CaPtTeO6 in P-31c was studied in r²SCAN, where its theoretical least direct gap with spin-orbit coupling equals 2.78 eV.
Cu$_{3}$Sc in Pmmn was studied in r²SCAN, where its unscreened plasma energy of free electrons equals 4.95 eV, its least unscreened plasma energy over polarisations equals 3.88 eV, its lowest plasmon equals 13.19 eV, its plasmonic quality −ε1/ε2 at 633 nm equals 0.12, its sunlight absorbed by an opaque piece equals 39 % and its daylight through a 10 nm film equals 33 %.